Crystal	Space group	Case	Functional	Remark	Result	lab value
Zr2ZnIn	Pmmm	(110) surface, 5.0 Å film	r2SCAN	-	computed band gap 0.00 eV	-
Sr6Rh2Ag	P-31m	-	BEEF-vdW	doubtful: it includes the strain energy of another functional's geometry	formation energy -0.21 eV/atom	-
Ti2NbTa2C5	R-3m	neutral V_Ti center, supercell of 40 atoms	r2SCAN	-	density of states within about 0.4 eV of the Fermi level 0.263 states/eV per atom	-
NiCu2Al3	P4/mmm	(101) surface, 11.2 Å film	LDA	-	work function 4.45 eV	-
Hf4TiS4Se6	P3m1	neutral V_S center (site 1 of 4), supercell of 45 atoms	r2SCAN+D3(BJ)	-	mean outward shift of the defect site's first shell of neighbours 0.289 Å; largest shift of a host atom 0.312 Å	-
ordered Hf0.625Ti0.375C	Cm	Cl_C center (site 4 of 8), 1 of 24 replaced	HSE06	-	density of states within about 0.4 eV of the Fermi level 0.128 states/eV per atom	-
InGa4As5	Cm	Ge substituting for As (site 4 of 5), 1 in 15	r2SCAN+D3(BJ)-ATM	-	computed widest gap near the Fermi level 0.750 eV; computed gap between filled and empty levels 0.000 eV	Ga0.8In0.2As (alloy, F-43m): band gap = 1.13 eV (film, 300 K, direct; epitaxial single crystal on (100) GaAs, n = 1e17-1e18 cm-3, electroreflectance)
InSnTe	R-3m	sheet, 2 layers	rev-vdW-DF2	-	ionization potential 4.94 eV	-
ordered In0.5Ga0.5Sb (110)	Pmc2_1	3.9 Å thin film	r2SCAN	-	ionization potential 5.10 eV	-
Sc2Ir3In2	Cm	-	HSE06	-	density of states within about 0.4 eV of the Fermi level 0.473 states/eV per atom	-
Ag5Al7	Pm	Au substituting for Ag (site 1 of 4), 1 in 10	PBEsol	-	substitution energy -0.55 eV	-
WCoNi2	I4/mmm	(100) surface, 3.5 Å film	HSE03	doubtful: the cells may be in different spin or electronic states, so their differences needn't come from the stated change	work function 4.80 eV	-
SrCa5SeTe5	Cm	-	r2SCAN	-	formation energy -1.99 eV/atom	-
TlSbO4	Cmmm	-	r2SCAN	-	lattice constant a 6.848 Å; lattice constant b 7.211 Å; lattice constant c 3.215 Å; density 8.160 g/cm³; mean distance to the nearest neighbour 2.021 Å; shortest distance between two atoms 1.952 Å	-
ordered In0.6Ga0.4Sb	Cm	Si_Ga center, 1 of 6 replaced	HSE06	doubtful: the cell isn't fully relaxed	computed gap between filled and empty levels 0.000 eV	-
HfPd8Al2 (001)	Immm	6.1 Å thin film	HSE06	-	density of states within about 0.2 eV of the Fermi level 0.290 states/eV per atom	-
Ag2TeSe4	Pbam	Sb_Se center (2-fold site), 1 of 16 replaced	mBEEF	doubtful: the cells may differ in a second way, such as a distortion that only some of them made, so their differences needn't come from the stated change	density of states within about 0.4 eV of the Fermi level 0.398 states/eV per atom	-
Y3Ni2CuAl3 (10-10)	P-62m	6.0 Å thin film	HSE06	-	computed band gap 0.00 eV	-
MgHfPtPd	F-43m	-	PET-OMat-S (machine-learned potential)	-	formation energy -0.89 eV/atom	-
ScTi2Co3 (110)	P4/mmm	8.4 Å thin film	r2SCAN+rVV10	doubtful	work function 4.20 eV	-
Mg4LaZn8	C2/m	-	vdW-DF	-	density of states within about 0.4 eV of the Fermi level 0.297 states/eV per atom	-
SrCa2LaIr	P4/mmm	-	r2SCAN	-	density of states within about 0.4 eV of the Fermi level 0.697 states/eV per atom	-
Li4HfTi3Rh4Pb4	P-43m	-	PBEsol	-	onset of strong absorption (10 per μm) 1.418 eV; reflectance at 589 nm 59.20 %; refractive index at 589 nm 4.848; extinction coefficient at 589 nm 3.650; refractive index at 193 nm 1.250; extinction coefficient at 193 nm 2.222	-
SrZn	Pnma	neutral C interstitial, 32-atom cell, Sr-rich	r2SCAN	-	formation energy 1.46 eV	-